## 5-layer stack of BN in Ab Bc Ab Ca Ab stacking, site letters run upward through the stack, cations lowercase and anions uppercase
r2SCAN+rVV10 results
remark: not checked against measurements
difference in mean electrostatic potential at the atomic sites (layer 5 minus layer 4, counted from the bottom): 90.2 mV
charge transfer (CT) in electrons from lower layer 4 to upper layer 5: -2.99 ×10¹² cm⁻²